Computed values

We ran OFR2 on a La substitutional on Y in tetragonal YSc2Al intermetallic in P4/mmm (1 of 8 replaced) and found that its density of states within about 0.4 eV of the Fermi level is 1.226 states/eV per atom.
When a neutral interstitial H atom in tetragonal Cs2ThBr5I in I4mm (36-atom supercell) is calculated with GGA-PBEsol, the calculated widest gap near the Fermi level is 2.412 eV and the calculated gap between filled and empty levels is 2.412 eV.
When the neutral N vacancy (next to 3 Ta and 3 W) in trigonal Ta2WCN2 in P3m1 (24-atom supercell, elemental reference states) is calculated with GGA-PBEsol, the formation energy is 4.57 eV.
We ran GGA-PBEsol on tetragonal TaPt intermetallic in P4/nmm and found that its elastic constant C13 is 190.9 GPa, its elastic constant C33 is 371.0 GPa, its elastic constant C44 is 135.0 GPa and its Poisson's ratio (Hill average) is 0.343.
We ran r2SCAN+SOC on the (110) face of cubic Y2ZnIn intermetallic in Fm-3m (film thickness 10.3 Å) and found that its work function is 3.71 eV.
When the (001) monoclinic V5Se2S2 surface in C2/m (film thickness 12.9 Å) is calculated with r²SCAN, the work function is 3.73 eV.
When monoclinic barium cobalt nitride (Ba2CoN2) in C2/m is calculated with r²SCAN, the volume is 20.3 Å³/atom.
We ran PET-OMat-S (machine-learned potential) on Hf2Co2Au in P4/mbm (remark: without LO-TO splitting) and found that its highest zone-center phonon frequency is 232 cm-1.